Calculated properties

Within r2SCAN, an O atom (bonded to 1 Ga and 2 Zn; 2.86 Å from the defect) at interstitial H (charge -1; as H on metal; nearest metals Ga at 1.6 Å, Zn at 2.9 Å, Zn at 3.1 Å, Ga at 3.2 Å and Zn at 3.4 Å) in amorphous Ga-Zn-O with Ga:Zn = 1:2 (remark: such values missed their lab check; a learned potential made the glass; usually not the lowest form at this charge) is found to have a ¹⁷O NMR quadrupolar coupling parameter C_Q of 4.38 MHz and an EFG tensor asymmetry of 0.81. Within r²SCAN+rVV10, Ni on As's site in monoclinic As2Se3 (P21/c) (on the 4e site with 3 Se neighbours at a mean 2.42 Å) (remark: this charge state isn't settled) is found to have a Q$_{Bader}$(Ni), q = +1 of 0.51 e. Within rev-vdW-DF2//r²SCAN+rVV10, the reaction MoO2Cl2 → MoO2Cl* + Cl* (dissociative adsorption) on bare hexagonal La2O3(0001) (1.20 nm² cell) (remark: r2SCAN+rVV10 missed its lab check on barriers; a higher saddle may lie on the way; a lower path may exist; the saddle covers only a later part of the step; the saddle covers only part of the step) is found to have an E$_{a}$,rev of 0.96 eV. The etch step (*O)3SiF + HCl(g) + NH3(g) → (*O)2SiClF + *OH + NH3(g) (HCl breaking the Si-O back bond, with NH3 as the proton's relay) on OH-terminated amorphous SiO$_{2}$ (4.1 OH nm⁻²) (at the Si that starts bonded to F at 1.58, O at 1.60, O at 1.61 and O at 1.63 Å, whose 1.63 Å bond breaks, 1.45 nm² cell) was studied in HSE06-D3(BJ)//r²SCAN+rVV10 with a CCSD(T) cluster correction (remark: not checked against measurements; a proton is already shared or passed in the adsorbed state; one patch of a glass that a learned potential made; one site of one small amorphous model; the reference surface relaxed to a lower form; the surface is metastable, as it has a lower form), where its total adsorption energy of the two co-adsorbed reactants (negative for exothermic adsorption) equals -1.46 eV. Within PBEsol on r²SCAN geometries, a Rh-for-Mo substitution in molybdenum monocarbide (MoC) (P-6m2) (remark: not checked against measurements) is found to have a dissolution energy of Rh with elemental bulk Rh and Mo as reference states of 1.73 eV. Within PBEsol ΔSCF on HSE06 geometries, an O atom (bonded to 1 Al at 1.90 Å and 2 Hf at 2.15 to 2.19 Å; bonded to the added Al; 1.8 Å into the monoclinic HfO2 from the interface) at an O vacancy with 2 Al in place of 2 Hf beside it (charge -2; 1.3 Å into the monoclinic HfO2 from the interface) in a stack of (001)-oriented monoclinic HfO$_{2}$ on amorphous SiO$_{2}$ (remark: atoms' shifts narrowly missed their lab check; one small model of the interface; includes a wider rearrangement of the stack) is found to have a shift in the oxygen 1s binding energy from its average in the interior of the monoclinic HfO$_{2}$ in the structure without the defect of -0.85 eV, an O 1s ΔBE, initial-state part (ref. mean line inside defect-free m-HfO$_{2}$) of -0.80 eV and a final-state (screening) contribution to the O 1s binding-energy shift with respect to the mean peak position inside the monoclinic HfO$_{2}$ without the defect of -0.05 eV. An interstitial B atom in c-silicon (charge +1) was studied in PBEsol (partly with r²SCAN force constants) + T-matrix (remark: not checked against measurements; from a small supercell, whose images affect the defect strongly), where its f$_{res}$,min from the phonon scattering phase shifts, sharp or broad resonance equals 6.3 THz. Within harmonic transition-state theory on rev-vdW-DF2, the surface reaction CH$_{3}$CH$_{2}$I* → C$_{2}$H$_{5}$* + I* on the (0001) face of ruthenium at an initial methylcyclopentadienyl (MeCp) coverage of 1.9 nm⁻² (1.59 nm² cell) (remark: this method missed its lab check on clean surfaces' barriers; further bonds break past the saddle) is found to have a log10 of the rate constant of the forward reaction in s⁻¹ at 200 °C of 12.2, a log10 of the rate constant of the forward reaction in s⁻¹ at 300 °C of 12.3, a log10 of the rate constant of the forward reaction in s⁻¹ at 400 °C of 12.4 and a log10 of the reverse rate constant in s⁻¹ at 300 °C, per site at unit coverages of -1.9. Within rev-vdW-DF2, the band of the C-H stretch of CH3 bonded to N (the higher in wavenumber of 2 such; 2 modes per cell) at the reacting site after the step SiMe3(NMe2) → SiMe3* + NMe2* on clean InAs(110) (1.6 nm² cell) (remark: the product may have lower forms) is found to have a mean internuclear distance r of the bonds taking part in the stretch of 1.112 Å. N_Se-substituted γ-InSe (R3m) at an N fraction of 2% on the Se site, 3.4×10²⁰ cm⁻³ (bulk layered crystal, periodic array of neutral dopants, site beside 3 In (in its layer's lower half, along z), at the undoped r2SCAN+rVV10 lattice, site symmetry 3m, no spin-orbit coupling) was studied in r²SCAN on r²SCAN+rVV10 geometries (remark: not checked against measurements; another form is close in energy, and other methods may prefer it; its carriers are neither clearly free nor bound; the valence band edge is ill-defined), where its calculated band centre of the minority-spin N p impurity band in the band gap above the VBM equals 0.14 eV, its calculated bottom of the minority-spin N p level in the gap above the valence band edge equals 0.08 eV, its calculated upper edge of the minority-spin nitrogen p level in the band gap above the valence-band maximum equals 0.18 eV, its occupancy of the minority-spin N p-like gap state equals 2.0 % and its share on N of the minority-spin N p level in the gap equals 36 %. A C-for-N substitution paired with a C-for-B substitution in zincblende boron nitride (charge +1, spin 1/2, about Cs symmetry, nucleus: N with 4 B at 1.53 to 1.58 Å, 2.65 Å from the atom with the most spin) was studied in r²SCAN on HSE06 geometries (remark: in a test radical the isotropic part was over 25% off the all-electron value), where its isotropic part of the nitrogen-14 hyperfine tensor equals 2.31 MHz and its axial part b of the ¹⁴N hyperfine interaction (A∥ = a$_{iso}$ + 2b) equals 2.00 MHz. Within rev-vdW-DF2 with HSE06 band edges, an interstitial Cu atom in ordered GeSe$_{0.25}$S$_{0.75}$ (P-1) (an ordered alloy, with the pure elements as reservoirs) (remark: a lower state may be missing; not checked against measurements) is found to have a defect formation energy with E$_{F}$ halfway between the VBM and CBM of 0.82 eV and a favored charge state for the Fermi level at the gap center of 1 e. A Ga atom (bonded to 4 O at 1.82 to 1.87 Å) (the higher in coupling of 2 such) in amorphous indium gallium zinc oxide with an atomic ratio of In:Ga:Zn = 3:2:1 (defect-free, quenched sample 4) was studied in LAK on r²SCAN geometries (remark: such values missed their lab check; a learned potential made the glass), where its ⁷¹Ga quadrupolar coupling constant C_Q equals 16.9 MHz. Within r²SCAN+rVV10, the reaction SiH3(NiPr2) → SiH3* + NiPr2* (dissociative adsorption) on unpassivated W(110) surface (1.13 nm² cell) (remark: not checked against measurements) is found to have an adsorption energy prior to reaction, negative for binding of -3.67 eV, an energy of reaction, from isolated reactants to product of -3.36 eV and a reaction energy ΔE, separated reactants → product, at the most favorable site found of -4.12 eV. Within HSE06, a F-for-O substitution paired with a Ba-for-Hf substitution in baddeleyite-type hafnium oxide (charge 0, spin 1/2, on the O site with 3 Hf at a mean 2.08 Å, about C1 symmetry, nucleus: O with 3 Hf at 2.00 to 2.88 Å, 1 O at 2.04 Å and 1 Ba at 2.45 Å, 2.04 Å from the atom with the most spin) (remark: this charge is never the stable one) is found to have an isotropic ¹⁷O HFCC of -67.0 MHz, a ¹⁷O dipolar hyperfine coupling T (A∥ = a$_{iso}$ + 2T) of -73.0 MHz, a quadrupolar coupling constant χ of oxygen-17 of -6.39 MHz, an asymmetry parameter of the electric-field-gradient (EFG) tensor of 0.35, a Voronoi atomic spin population ρ of 0.431 electrons and a s contribution to the site's PAW-sphere spin magnetisation of 0.011 electrons. Within r2SCAN, Sr-doped InGaZnO$_{4}$ (R3m, 6.25% of Zn sites, 7.7×10²⁰ cm⁻³) (crystal with Ga and Zn in separate layers, periodic array of neutral dopants, at the undoped r2SCAN lattice, site symmetry m, no spin-orbit coupling) (remark: the same calculation in HSE06 missed its lab check) is found to have a calculated shift in bandgap energy from the undoped to the doped crystal (host-like band edges) of 0.085 eV.